DFT results

formula, case, theory, remark, "O 1s core-level shift excluding final-state screening, relative to the same line of the substrate [eV]"
hydroxylated hexagonal La2O3(0001) surface at a coverage of 10.0 OH nm⁻², "surface O atom (bonded to 3 La, and to Ti of the adsorbate; 1.0 Å below the adsorbate-free surface's top heavy atom) beside the adsorbed product of the step O-H* + TiCl4 → O-TiCl3* + HCl, areal coverage of 0.83 per square nanometer", r2SCAN ΔSCF on r2SCAN+rVV10 geometries, "its lab check passed, but had no case like this; one of several forms of this termination; the surface is metastable, as it has a lower form; the substrate's O line converged slowly; the product may have lower forms", 1.32